Computed values

1. wurtzite ZnO(0001) capacitor with short-circuited Pd(111) electrodes, 8 cation planes thick, fcc Pd strained to fit the film, abrupt single-domain model: PBEsol with a finer k-mesh on r²SCAN+rVV10 geometries (remark: the same calculation in r2SCAN+rVV10 missed its lab check; sensitive to spin; a band edge is near the Fermi level in r2SCAN+rVV10, so carriers may spill into the film; includes any change in the interface's bonding) change in the electron barrier on polarization switching (pointing away from the electrode minus toward it) -0.17 eV
2. two-atom system of uncharged Sc and Mo in free space, lowest electronic state found, relative to the separate atoms: scalar-relativistic LDA (remark: not checked against measurements) interaction energy (2 Å apart) -3.554 eV
3. gaseous ZnCl(SH): PBE0-D3(BJ) Zn-Cl distance (centre to ligand) 2.078 Å, Zn-S distance (centre to ligand) 2.135 Å, intrinsic atomic orbital charge on the central Zn 1.26 e, Bader charge on the central Zn 0.98 e
4. clean TiN(100), reaction [C5H4N]* + Mo(PhEt)2 → [C5H4N]Mo(PhEt)* + PhEt (Mo(PhEt)2 = bis(ethylbenzene)molybdenum) at a full inhibitor layer of pyridine (bound by pyridine → C5H4N* + ½ H2; 4.5 per nm²), 1.78 nm² cell: r²SCAN+rVV10 (remark: not checked against measurements; from a constrained structure, not a true saddle; its electronic state is in doubt) activation barrier (from the adsorbed state) 6.10 eV
5. substitutional S on Al sites at the RuAl(110)/3C-SiC(111) interface (Si-terminated SiC), one solute atom per 1.64 nm², matched at 13:20 surface cells, rotated by 16.1°, SiC strained by 0.8% and -1.3%: r2SCAN (remark: this method missed its lab check; an idealized interface, with no sites tried inside the SiC; the host has moments that may be an artifact) Rice-Wang change in the work of separation per solute atom (negative if embrittling) (solute on the RuAl fracture surface) -0.37 eV, change in the work of separation per area (solute on the RuAl fracture surface) -0.04 J/m²
6. Ru (space group P63/mmc), free-standing 0.94 nm diameter [10-10] nanowire, 24 atoms per repeat: PBEsol on rescaled r²SCAN geometries (remark: functionals differ widely on its moments) density of states at the Fermi level 1.77 states/(eV atom)
7. gas-phase ion-pair formation e⁻ + GaH(OtBu) → Ga(OtBu)⁺ + H⁻ + e⁻: CCSD(T)//ωB97X-D3(BJ) (remark: not checked against measurements) thermochemical threshold energy at 0 K 9.18 eV
8. Sn in place of one Ta atom 1.2 Å below the Si-terminated TaSi2(10-12) surface, Sn relaxes off the site: RPBE on rescaled rev-vdW-DF2 geometries (remark: the same calculation in rev-vdW-DF2 missed its lab check on pure metals) substitution energy (Sn taken from solid α-Sn, Ta returned to solid Ta) 1.70 eV
9. CH2CC(ads) → CHCC(ads) + H(ads) on Si-terminated NbSi2(10-12): r²SCAN+rVV10//rev-vdW-DF2 (remark: not checked against measurements; the surface itself rearranges) reaction energy (each species adsorbed separately) -0.19 eV
10. Si, Y_{Si}, net spin 0 μB at charge +1 and 1 μB at charge 0: r2SCAN mass-weighted displacement ΔQ between the charge states (+1/0) 4.69 amu^½ Å, largest displacement of an atom between the charge states (+1/0) 0.39 Å
11. a-In-Ga-O (cation ratio In:Ga = 3:1), O atom (bonded to 3 In; to 4 In without the defect; 3.52 Å from the defect) at interstitial H (charge -1; as H on metal; nearest metals In at 1.9 Å, In at 2.0 Å, Ga at 3.0 Å, In at 3.1 Å and In at 3.4 Å): LAK on r²SCAN geometries (remark: such values missed their lab check; a learned potential made the glass; usually not the lowest form at this charge; includes a lasting rearrangement of the glass) quadrupole coupling C_Q of ¹⁷O -3.26 MHz
12. one Ni atom on suspended single-layer 1T-PtSe2 with a closest-spaced pair of V_Se, one per face: HSE06+rVV10 on r²SCAN+rVV10 geometries (remark: the same calculation in r2SCAN+rVV10 missed its lab check) binding energy (at its deepest site, against the free atom, positive if bound) 4.04 eV, energy relative to the free atom (at the transition state for passing through) -3.08 eV
13. amorphous Al2O3 with 7.2 OH/nm², reaction O-H* + Mo(PhEt)2 → O-Mo(PhEt)(PhEt·H)* (Mo(PhEt)2 = bis(ethylbenzene)molybdenum) at a full inhibitor layer of ethanol (bound by EtOH + OH* → C2H5O* + H2O; 5.4 per nm²), 1.11 nm² cell: HSE06-D3(BJ)//r²SCAN+rVV10 (remark: not checked against measurements; a spectator ligand has slipped on or left its metal; from a constrained structure, not a true saddle; one patch of a glass that a learned potential made; the slab has a lower form) transition-state energy (relative to the separated reactants) 2.87 eV, shift of the transition-state energy by the inhibitor (inhibited less uninhibited surface, each at its best site) 2.51 eV
14. Zn22Zr (space group Fd-3m, No. 227): RPBE//rev-vdW-DF2 (remark: not checked against measurements) harmonic free energy of formation at 200 °C -0.058 eV/atom, harmonic free energy of formation at 300 °C -0.058 eV/atom, harmonic free energy of formation at 400 °C -0.057 eV/atom
15. bare copper(111), bis(ethylcyclopentadienyl)ruthenium adsorbed on a full inhibitor layer of 3-hexyne (bound by hexyne → C6H9* + ½ H2; 2.7 per nm²), less one molecule per cell,, 1.48 nm² cell, gas at 10 Pa: transition-state theory on r²SCAN+rVV10 (remark: not checked against measurements; with estimated vibrations) log10 of the equilibrium fractional coverage by the intact molecule, ignoring reactions (250 °C) -5.2
16. CH3CH2CH adsorbed on the Pt (111) facet: rev-vdW-DF2 net Bader charge on the adsorbate 0.04 e, work function change on adsorption (one adsorbate per 1.29 nm²) -0.56 eV, highest harmonic wavenumber of the adsorbate 3017 cm-1
17. amorphous In-Ga-Zn oxide (In:Ga:Zn = 1:4:1), Ga atom (bonded to 5 O; 3.67 Å from the defect) at an O vacancy holding two H (charge 0; as two H on metals; the missing O was bonded to 1 In and 2 Ga; nearest metals Ga at 2.1 Å, Ga at 2.4 Å, In at 2.5 Å, Ga at 2.9 Å and Ga at 3.3 Å): r2SCAN (remark: such values missed their lab check; a learned potential made the glass) quadrupole coupling C_Q of ⁷¹Ga -12.7 MHz, field-gradient asymmetry η 0.73
18. gas-phase dissociation NiCpH → NiH + Cp: PBE0-D3(BJ)//ωB97X-D3(BJ) (remark: not checked against measurements) bond dissociation energy at 0 K 2.82 eV
19. gas-phase reaction [ZnH(NMe2)]2 → 2 ZnH(NMe2): r²SCAN-D4//PBE0-D3(BJ) (remark: not checked against measurements) dissociation enthalpy at 298 K 136.1 kJ/mol
20. dissociative electron ionisation of an isolated SiH2ClBr molecule into SiH2Br⁺, atomic chlorine and 2 outgoing electrons: PBE0-D3(BJ)//ωB97X-D3(BJ) (remark: not checked against measurements) thermochemical threshold energy at 0 K 12.44 eV
21. m-ZrO2, F_{O}–Si_{Zr}, in its lowest form at each charge: r2SCAN (remark: not checked against measurements) relaxation volume (charge +1, Fermi level at the valence band top) -2.5 Å³, relaxation volume (charge +1, Fermi level at the conduction band bottom) -2.4 Å³, slope of the formation energy with tensile biaxial strain in the (001) plane (charge +1, Fermi level at the valence band top) 196 meV/%, slope of the formation energy with tensile strain under uniaxial stress along [100] (charge +1, Fermi level at the valence band top) 57 meV/%
22. WOCl4 adsorbed on the clean anatase TiO2(101) surface, coverage 0.86 per nm², intact: r²SCAN+rVV10 (remark: partly dissociated, with a bond stretched by over 18%; at best metastable, as a reacted form is lower in r2SCAN+rVV10) deformation energy of the surface 1.98 eV, deformation energy of the adsorbate 2.64 eV, interaction energy of the deformed adsorbate and surface -6.38 eV, nonlocal dispersion term of the adsorption energy -0.57 eV, zero-point energy change on adsorption 0.02 eV, highest harmonic wavenumber of the adsorbate 1031 cm-1
23. HCO(ads) → CH(ads) + O(ads) on Si-terminated NiSi2(111): RPBE//rev-vdW-DF2 (remark: not checked against measurements) reaction energy (each species adsorbed separately) -0.03 eV
24. Sn on W's site in amorphous WN, mean over sites: r2SCAN (remark: not checked against measurements; a learned potential made the glass) substitution energy (against bulk Sn and bulk W) 2.45 eV